DFT results

formula	space group	system	theory	average volume per atom [Å³/atom]
ScPdNS	P4/mmm	-	r2SCAN	14.2
Ag3Al5	Cm	+2% biaxial strain in the (001) plane	EAM (force field)	17.0